Calculated properties

r2SCAN-L run on PtS₃TeZr [P3m1, no. 156] (remark: doubtful: it includes the strain energy of another functional's geometry) finished: formation enthalpy = -0.87 eV/atom
MACE-MPA-0 (machine-learned potential) run on Ca₄O₈SiTi [Cmmm, no. 65] finished: formation enthalpy = -3.15 eV/atom
HSE06 hybrid DFT run on AgSe₄Sr₂Y [P2/m, no. 10] finished: formation enthalpy = -1.79 eV/atom
DFT (PBEsol) run on CuNiSiSr [P6̄m2, no. 187] finished: formation enthalpy = -0.41 eV/atom
DFT (PBEsol) run on CdCu [Pnma, no. 62] finished: formation enthalpy = 0.06 eV/atom
HSE06+D3(BJ) run on BrCuI₃Zn [P1, no. 1] finished: formation enthalpy = -0.65 eV/atom
rVV10 run on HfS₃Te₃TiZr [P1, no. 1] finished: formation enthalpy = -1.16 eV/atom
HSE06 hybrid DFT run on IrNiSi₂ [Pmm2, no. 25] finished: formation enthalpy = -0.60 eV/atom
r2SCAN+rVV10 run on HfO₈Sr₆ [Fm3̄m, no. 225] finished: formation enthalpy = -3.23 eV/atom
MS2 run on O₉Pb₃TiZr₂ [P3m1, no. 156] (remark: doubtful: it includes the strain energy of another functional's geometry) finished: formation enthalpy = -2.59 eV/atom
WC run on Ca₂O₆PbZr [R3, no. 146] (remark: doubtful: it includes the strain energy of another functional's geometry) finished: formation enthalpy = -2.60 eV/atom
PET-OMat-S (machine-learned potential) run on EuMn2P2 [P-3m1] finished: formation enthalpy = -0.78 eV/atom